Computed values

formula  case  theory  remark  result
reaction [Ge(H₂O)₄]²⁺ + C₆H₄O₂²⁻ ⇌ [Ge(C₆H₄O₂)(H₂O)] + 3 H₂O in aqueous solution  ligand, in any protonation state: catecholate  DLPNO-CCSD(T)/CBS//B3LYP-D4 plus ωB97M-V/SMD solvation with no outer waters  the same calculation in ωB97M-V/SMD missed its lab check; the method's mean absolute error on like measurements is 9.5 log units  binding constant expressed as log10 K at 25 °C 54.7
formation of [Ba(HO₂)(H₂O)₈]⁺ from [Ba(H₂O)₉]²⁺ and HO₂⁻ with release of H₂O in aqueous solution  ligand, in any protonation state: peroxide  r2SCAN-D4/SMD//B3LYP-D4 with no outer waters  the same calculation in ωB97M-V/SMD missed its lab check; the method's mean absolute error on like measurements is 10.1 log units  binding constant expressed as log10 K at 25 °C 6.6
binding of the C₅H₁₀NO₂S⁻ anion to [Cu(H₂O)₆]²⁺ yielding [Cu(C₅H₁₀NO₂S)(H₂O)₃]⁺ + 3 H₂O in water  ligand, in any protonation state: L-methioninate  PBE0-D3(BJ)/SMD//B3LYP-D4 with no outer waters  the same calculation in ωB97M-V/SMD missed its lab check; the method's mean absolute error on like measurements is 10.0 log units  binding constant expressed as log10 K at 25 °C 22.7
displacement of 2 H₂O from aqueous [Mn(C₂O₄)(H₂O)₄] by C₂O₄²⁻ to form [Mn(C₂O₄)₂(H₂O)₂]²⁻  ligand, in any protonation state: oxalate  PBE0-D3(BJ)/SMD//B3LYP-D4 with 12 explicit outer waters  the same calculation in ωB97M-V/SMD missed its lab check; the method's mean absolute error on like measurements is 3.3 log units  binding constant expressed as log10 K at 25 °C 3.3
the aqueous equilibrium [Pt(C2O4)(H2O)2] + C2O4²⁻ ⇌ [Pt(C2O4)2]²⁻ + 2 H2O  ligand, in any protonation state: oxalate  r2SCAN-D4/SMD//B3LYP-D4 with 12 explicit outer waters  the same calculation in ωB97M-V/SMD missed its lab check; the method's mean absolute error on like measurements is 2.9 log units  binding constant expressed as log10 K at 25 °C 4.7
the aqueous equilibrium [Pd(C2O4)(H2O)2] + C2O4²⁻ ⇌ [Pd(C2O4)2]²⁻ + 2 H2O  ligand, in any protonation state: oxalate  r2SCAN-D4/SMD//B3LYP-D4 with no outer waters  the same calculation in ωB97M-V/SMD missed its lab check; the method's mean absolute error on like measurements is 10.1 log units  binding constant expressed as log10 K at 25 °C 17.7
[Fe(H₂O)₆]³⁺(aq) + C₄H₁₃N₃(aq) ⇌ [Fe(C₄H₁₄N₃)(OH)(H₂O)₃]³⁺(aq) + 2 H₂O  ligand, in any protonation state: diethylenetriamine  LC-ωPBE-D3(BJ)/SMD//B3LYP-D4 with no outer waters  the same calculation in ωB97M-V/SMD missed its lab check; the method's mean absolute error on like measurements is 10.4 log units  binding constant expressed as log10 K at 25 °C 31.3
displacement of 4 H₂O from [Hg(C₂H₈N₂)(H₂O)₄]²⁺(aq) by C₂H₈N₂(aq) to form [Hg(C₂H₈N₂)₂]²⁺(aq)  ligand, in any protonation state: ethylenediamine  r2SCAN-D4/SMD//B3LYP-D4 with 12 explicit outer waters  the same calculation in ωB97M-V/SMD missed its lab check; the method's mean absolute error on like measurements is 2.9 log units; a structure keeps a stray imaginary mode  binding constant expressed as log10 K at 25 °C 11.1
complex formation equilibrium C₃H₄N₂ + [Fe(C₃H₄N₂)(H₂O)₅]²⁺ ⇌ [Fe(C₃H₄N₂)₂(H₂O)₄]²⁺ + H₂O in aqueous medium  ligand, in any protonation state: imidazole  ωB97M-V/C-PCM//B3LYP-D4 with no outer waters  the same calculation in ωB97M-V/SMD missed its lab check  binding constant expressed as log10 K at 25 °C 2.5
complex-formation step [Pd(CH₃N₅)(OH)(H₂O)₂]⁺ + CH₂N₅⁻ → [Pd(CH₂N₅)(CH₃N₅)(OH)(H₂O)] + H₂O in aqueous medium  ligand, in any protonation state: 5-aminotetrazolate  ωB97M-V/C-PCM//B3LYP-D4 with no outer waters  the same calculation in ωB97M-V/SMD missed its lab check  binding constant expressed as log10 K at 25 °C 13.0
displacement of 4 H₂O from [Zn(H₂O)₆]²⁺(aq) by C₆H₁₅NO₃(aq) to form [Zn(C₆H₁₅NO₃)(H₂O)₂]²⁺(aq)  ligand, in any protonation state: triethanolamine  LC-ωPBE-D3(BJ)/SMD//B3LYP-D4 with no outer waters  the same calculation in ωB97M-V/SMD missed its lab check; the method's mean absolute error on like measurements is 10.4 log units  binding constant expressed as log10 K at 25 °C 12.3
displacement of 3 H₂O from [Hg(C₂H₇NO)(H₂O)₃]²⁺(aq) by C₂H₇NO(aq) to form [Hg(C₂H₇NO)₂]²⁺(aq)  ligand, in any protonation state: ethanolamine  ωB97M-V/C-PCM//B3LYP-D4 with no outer waters  the same calculation in ωB97M-V/SMD missed its lab check  binding constant expressed as log10 K at 25 °C 14.7
displacement of 2 H₂O from [Mn(C₂H₇NO)(H₂O)₄]²⁺(aq) by C₂H₇NO(aq) to form [Mn(C₂H₇NO)₂(H₂O)₂]²⁺(aq)  ligand, in any protonation state: ethanolamine  ωB97M-V/SMD//B3LYP-D4 with 12 explicit outer waters  this method missed its lab check; the method's mean absolute error on like measurements is 2.5 log units; a structure keeps a stray imaginary mode  binding constant expressed as log10 K at 25 °C 3.4; standard Gibbs free energy of reaction at 25 °C -19.6 kJ/mol
addition of one C₂O₄²⁻ to aqueous [Ru(C₂O₄)₂(H₂O)₂]⁻, giving [Ru(C₂O₄)₃]³⁻ with release of 2 H₂O  ligand, in any protonation state: oxalate  ωB97M-V/C-PCM//B3LYP-D4 with no outer waters  the same calculation in ωB97M-V/SMD missed its lab check  binding constant expressed as log10 K at 25 °C 19.7
binding of the C₂H₄NO₂⁻ anion to [Co(C₂H₄NO₂)(H₂O)₄]²⁺ yielding [Co(C₂H₄NO₂)₂(H₂O)₂]⁺ + 2 H₂O in water  ligand, in any protonation state: glycinate  PBE0-D3(BJ)/SMD//B3LYP-D4 with 12 explicit outer waters  the same calculation in ωB97M-V/SMD missed its lab check; the method's mean absolute error on like measurements is 3.3 log units  binding constant expressed as log10 K at 25 °C 13.9
the aqueous equilibrium [InI(H2O)5]²⁺ + I⁻ ⇌ [InI2(H2O)4]⁺ + H2O  -  r2SCAN-D4/SMD//B3LYP-D4 with no outer waters  the same calculation in ωB97M-V/SMD missed its lab check; the method's mean absolute error on like measurements is 10.1 log units  binding constant expressed as log10 K at 25 °C 7.7
ligand exchange reaction [Mn(H₂O)₆]³⁺ + H₂PO₄⁻ → [Mn(H₂PO₄)(H₂O)₅]²⁺ + H₂O in water  ligand, in any protonation state: phosphate  LC-ωPBE-D3(BJ)/SMD//B3LYP-D4 with no outer waters  the same calculation in ωB97M-V/SMD missed its lab check; the method's mean absolute error on like measurements is 10.4 log units  binding constant expressed as log10 K at 25 °C 15.7
the aqueous equilibrium [Sn(C2H3N3)(H2O)3]²⁺ + C2H3N3 ⇌ [Sn(C2H3N3)2(H2O)3]²⁺  ligand, in any protonation state: 1,2,4-triazole  ωB97M-V/SMD//B3LYP-D4 with 12 explicit outer waters  this method missed its lab check; the method's mean absolute error on like measurements is 2.5 log units  binding constant expressed as log10 K at 25 °C -1.0; standard Gibbs free energy of reaction at 25 °C 6.0 kJ/mol
aqueous ligand exchange [Pt(H₂O)₄]²⁺ + Br⁻ → [PtBr(H₂O)₃]⁺ + H₂O  -  ωB97M-V/SMD//B3LYP-D4 with no outer waters  this method missed its lab check; the method's mean absolute error on like measurements is 9.3 log units  binding constant expressed as log10 K at 25 °C 15.7; standard Gibbs free energy of reaction at 25 °C -89.4 kJ/mol
displacement of 3 H₂O from aqueous [Fe(C₆H₄O₂)(H₂O)₄] by C₆H₄O₂²⁻ to form [Fe(C₆H₄O₂)₂(H₂O)]²⁻  ligand, in any protonation state: catecholate  ωB97M-V/SMD//B3LYP-D4 with 12 explicit outer waters  this method missed its lab check; the method's mean absolute error on like measurements is 2.5 log units  binding constant expressed as log10 K at 25 °C 4.9; standard Gibbs free energy of reaction at 25 °C -27.8 kJ/mol
aqueous complexation reaction [Rh(H₂O)₆]³⁺ + SO₄²⁻ = [Rh(SO₄)(H₂O)₅]⁺ + H₂O  ligand, in any protonation state: sulfate  r2SCAN-D4/SMD//B3LYP-D4 with 12 explicit outer waters  the same calculation in ωB97M-V/SMD missed its lab check; the method's mean absolute error on like measurements is 2.9 log units  binding constant expressed as log10 K at 25 °C 7.9
the aqueous equilibrium [Ga(H2O)6]³⁺ + C5H10NO2S⁻ ⇌ [Ga(C5H10NO2S)(H2O)4]²⁺ + 2 H2O  ligand, in any protonation state: L-methioninate  ωB97M-V/SMD//B3LYP-D4 with 12 explicit outer waters  this method missed its lab check; the method's mean absolute error on like measurements is 2.5 log units  binding constant expressed as log10 K at 25 °C 9.0; standard Gibbs free energy of reaction at 25 °C -51.5 kJ/mol
[Co(H₂O)₆]²⁺ + C₈H₄O₄²⁻ = [Co(C₈H₄O₄)(H₂O)₅] + H₂O (aqueous)  ligand, in any protonation state: phthalate  ωB97M-V/SMD//B3LYP-D4 with no outer waters  this method missed its lab check; the method's mean absolute error on like measurements is 9.3 log units  binding constant expressed as log10 K at 25 °C 11.7; standard Gibbs free energy of reaction at 25 °C -66.9 kJ/mol
the aqueous equilibrium [Ru(C2H3N3)(H2O)5]²⁺ + C2H3N3 ⇌ [Ru(C2H3N3)2(H2O)4]²⁺ + H2O  ligand, in any protonation state: 1,2,4-triazole  PBE0-D3(BJ)/SMD//B3LYP-D4 with no outer waters  the same calculation in ωB97M-V/SMD missed its lab check; the method's mean absolute error on like measurements is 10.0 log units  binding constant expressed as log10 K at 25 °C 7.9